First-principles data

At the GGA-PBE level, Co2Pt2PdNi (C2/m) (+1% biaxial strain in the (001) plane) shows a d$_{max}$ from Pt to its first coordination shell of 2.704 Å and an out-of-plane strain normal to (001) of -0.896 %.

According to PET-OMat-S (machine-learned potential), Cd$_4$S$_3$Se (P3m1, trigonal) (pressurized to 2 GPa) has a mean atomic volume of 26.1 Å3/atom.

At the GGA-PBEsol level, SrAg3AuSb2 (R3m) shows an a-axis length of 4.693 Å, a c-axis lattice parameter of 24.66 Å, a density of 9.019 g/cm3 and an average nearest-neighbor distance of 2.856 Å.

According to r2SCAN meta-GGA, LaNbC2 (R-3m) (on the lattice of YNbC2) has an electronic density of states at the Fermi level N(E$_F$) of 0.170 states/eV per atom and an average Fermi velocity of 4.538 10⁵ m/s.

According to r2SCAN meta-GGA, double perovskite Sr$_2$MgWO$_6$ (I4/m, tetragonal) has a lowest zone-centre optic mode frequency (negative when imaginary) of 25.80 cm⁻¹.

At the PET-OMat-S (machine-learned potential) level, LiSnTeSe (R3m) shows an elastic tensor component C$_{44}$ of 19.39 GPa, a Poisson's ratio (Voigt–Reuss–Hill average) of 0.258, a longitudinal wave speed c$_L$ in a polycrystal of 3.298 km s⁻¹, a S-wave velocity of the polycrystalline material of 1.883 km s⁻¹ and a Debye temperature from elastic wave velocities of 211.9 K.

According to SevenNet-l3i5 (machine-learned potential), CdZn$_2$Te$_3$ (P3m1, trigonal) has an elastic tensor component C$_{44}$ of 14.11 GPa.

At the DFT-LDA level, CsCdN$_3$O$_6$ (R3, rhombohedral) shows a calculated electronic band gap of 2.20 eV.